{"formula": "WTaC2", "sg": "C2/m, no. 12", "case": "biaxial ε∥ = -2.25%, (001) plane", "xc": "r2SCAN", "DOS within ~0.2 eV of EF [states/eV per atom]": 0.338}
{"formula": "Mg2CaBr6", "case": "sheet", "xc": "r2SCAN", "CBM depth below vacuum [eV]": 2.41}
{"formula": "InSc2YN4", "sg": "P2/m, no. 10", "case": "uniaxial strain ∥ [001]: -0.5%", "xc": "PBE", "remark": "without LO-TO splitting", "ω_max(Γ) [cm⁻¹]": 597}
{"formula": "Hf2SrBaO6", "sg": "Imm2, no. 44", "case": "applied [100]–[010] shear of +2.25%", "xc": "PBEsol", "remark": "doubtful", "mh* (harmonic average over directions) [m_0]": 2.455}